With r2SCAN+rVV10, we obtain for single-layer AlInSe2Te with the α-In2Se3 structure, layer sequence Se–Al–Te–In–Se from the bottom (relaxed from a polar start, fourfold metal below and sixfold above) (remark: not checked against measurements; another form is lower than the polar one) a thickness t between the top and bottom planes of atoms of 6.80 Å, a z of the middle anion minus the mean metal z of 0.290 Å, an out-of-plane 2D polarization (positive upward) of -12.55 pC/m and a voltage of the top-side vacuum with respect to the bottom-side vacuum of -1.417 V.
With HSE06 on r2SCAN geometries, we obtain for an O atom (bonded to 3 In and 1 Zn; 3.94 Å from the defect) at interstitial H (charge +1; as a hydroxyl; nearest metals Zn at 2.4 Å, In at 2.5 Å, Zn at 2.7 Å, In at 2.8 Å and Ga at 2.8 Å) in amorphous indium gallium zinc oxide with an atomic ratio of In:Ga:Zn = 3:1:2 (remark: such values missed their lab check; a learned potential made the glass) a nuclear quadrupole coupling constant C_Q of ¹⁷O of -2.81 MHz.
Calculations on an O atom (bonded to 1 In, 2 Ga and 1 Zn; 3.81 Å from the defect) at interstitial H (charge -1; as a hydroxyl; nearest metals Ga at 2.3 Å, Ga at 2.4 Å, Ga at 2.6 Å, Ga at 2.7 Å and Ga at 2.8 Å) in amorphous indium gallium zinc oxide with an atomic ratio of In:Ga:Zn = 1:4:1 with HSE06 on r2SCAN geometries (remark: such values missed their lab check; a learned potential made the glass; metals trap two of the electrons, and in HSE06 such forms are almost never as stable as charge +1; includes a lasting rearrangement of the glass) yield a nuclear quadrupole coupling constant C_Q of ¹⁷O of 3.20 MHz.
With HSE06, we obtain for the Ga(Si)-O(i) complex in 4H-silicon carbide (in its lowest form at each charge) (remark: the pair may not be bound; not checked against measurements) a trace of the relaxation volume tensor for q = -1, EF at the VBM of 14.6 Å³, a trace of the relaxation volume tensor for q = -1, EF at the CBM of 14.2 Å³, a rate of change of the formation energy with equibiaxial tensile strain in (001), charge -1, Fermi level at the top of the valence band of -451 meV/%, a lowest slope of formation energy vs. tensile strain among defect orientations, uniaxial stress along [100], charge -1, Fermi level at the valence band maximum of -244 meV/% and a max. dE_f/dε over orientations (uniaxial stress ∥ [100], tensile ε > 0, q = -1, EF = E_VBM) of -48 meV/%.
With r2SCAN with a full core hole, we obtain for an O atom (neighbours Ga at 1.83 Å (which has 4 O), Ga at 1.95 Å (5 O), Ga at 2.00 Å (4 O), In at 2.62 Å (6 O)) in a-In-Ga-O (cation ratio In:Ga = 1:5) (defect-free, quenched sample 5, 1 eV broadening, energy scale calibrated to ZnO's measured peak) (remark: not checked against measurements; a learned potential made the glass) an O K-edge absorption cross section at the 1st of 3 peaks of 1.21 Mb, a cross section at the 2nd of 3 maxima in the O K-edge NEXAFS of 0.66 Mb and a σ_peak (O K-edge XAS, peak 3 of 3) of 0.58 Mb.
Calculations on the Mg(B)-O(N) complex in h-boron nitride (space group No. 194) (at the measured lattice, charge -1, spin 1/2, about Cs symmetry, nucleus: N with 2 B at 1.38 to 1.39 Å and 1 Mg at 1.92 Å, 3.93 Å from the atom with the most spin, mean of 2 alike) with HSE06 yield an a_iso(¹⁴N) of 0.99 MHz, a ¹⁴N dipolar HFCC A_dip (A∥ = A_iso + 2A_dip) of 0.20 MHz, a ¹⁴N quadrupole coupling constant e²qQ/h of -3.00 MHz, a ηQ of 0.44, a spin-up minus spin-down electron count in the atom's Voronoi cell of 0.002 electrons and a p-orbital spin population in the atom's PAW sphere of 0.001 electrons.
With r2SCAN + T-matrix and Boltzmann transport, we obtain for the point defect Ni(In) in cubic indium oxide (S6-symmetric In site, charge -1, 2 unpaired electrons, no free-carrier scattering, 1e20 defects/cm³) (remark: this method missed its lab check on dopants that give free carriers; the defect's scattering is probably a little low; leaves out scattering by the defect's spin or reorientation) a phonon thermal conductivity at 300 K with defect-induced force-constant changes but no mass difference of 13.1 W/(m·K).
Calculations on the splitting of surface-bound Si3H8 into surface-bound SiH3SiH2SiH2 and H on the Co/Si-terminated (100) face of CoSi already carrying 3.4 CO adsorbates per square nanometer (1.17 nm² cell) with rev-vdW-DF2 (remark: this method missed its lab check on clean surfaces' barriers) yield an apparent activation barrier, referenced to the gas-phase reactant of -2.25 eV.